Calculated properties

FeB$_{2}$O$_{4}$ (P$\bar{1}$, #2); r2SCAN+U; shear modulus 88 GPa; Young's modulus 226 GPa
Co$_{2}$NiBe$_{2}$ (I4/mmm, #139); r2SCAN meta-GGA; shear modulus 112.4 GPa; Young's modulus 280 GPa
RhPtGe (P$\bar{6}$2m, #189); r2SCAN meta-GGA; shear modulus 35 GPa; Young's modulus 98 GPa
TiFeP (Pnma, #62), no spin; r2SCAN meta-GGA; shear modulus 138 GPa; Young's modulus 345 GPa
NbZn (P4/mmm, #123); r2SCAN meta-GGA; shear modulus 75 GPa; Young's modulus 194 GPa
KTcF$_{6}$ (R$\bar{3}$, #148); r2SCAN meta-GGA; shear modulus 11 GPa; Young's modulus 28 GPa
CsNbB2O6 (Pmn21); r2SCAN meta-GGA; shear modulus 27 GPa; Young's modulus 71 GPa
SrTi(BO$_{3}$)$_{2}$ (R$\bar{3}$, #148); r2SCAN meta-GGA; shear modulus 54 GPa; Young's modulus 141 GPa
MgPd$_{2}$Cd (I4/mmm, #139); r2SCAN meta-GGA; shear modulus 46 GPa; Young's modulus 122 GPa
AcPdSb (F-43m); r2SCAN+rVV10; shear modulus 24 GPa; Young's modulus 64 GPa
KCuCoSe$_{2}$ (I$\bar{4}$m2, #119); r2SCAN meta-GGA; shear modulus 16 GPa; Young's modulus 42 GPa
ThSe$_{2}$ (Fm$\bar{3}$m, #225); r2SCAN+rVV10; shear modulus 23.3 GPa; Young's modulus 63.9 GPa
PaNiSi (I4$_{1}$md, #109); r2SCAN meta-GGA; shear modulus 52 GPa; Young's modulus 140 GPa
VMnOsGe (F-43m); r2SCAN meta-GGA; shear modulus 119 GPa; Young's modulus 312 GPa
Yb2CuAgSb2 (P3m1), no spin; r2SCAN meta-GGA; shear modulus 34 GPa; Young's modulus 86 GPa
Cr2AlB2 (Cmmm); r2SCAN meta-GGA; shear modulus 182 GPa; Young's modulus 422 GPa